Simulation summary

* rock-salt SnTe (space group Fm-3m): PET-MAD-S 1.6 (machine-learned potential) formation energy -0.3 eV per atom; vs observed: formation enthalpy = -61.1 kJ/mol (cubic)